Simulation summary

r2SCAN run on In2ZnGeN4 (R3m, no. 160) finished: density ρ = 7.21 g/cm3, energy above the lowest-energy combination of other phases = 231 meV/atom, cohesive energy = 3.65 eV/atom, N(E_F) = 0.04 per eV per atom
r2SCAN run on ordered In0.5Al0.5N (I-42d, no. 122) finished: density ρ = 5.54 g/cm3, cohesive energy = 4.72 eV/atom
r2SCAN+rVV10 run on InScZnSe4 (P2_1/c, no. 14) finished: density ρ = 4.98 g/cm3, energy above the lowest-energy combination of other phases = 13 meV/atom
r2SCAN run on Mn2BaN2 (P2_1/m, no. 11) finished: density ρ = 5.97 g/cm3, energy above the lowest-energy combination of other phases = -2 meV/atom, cohesive energy = 4.29 eV/atom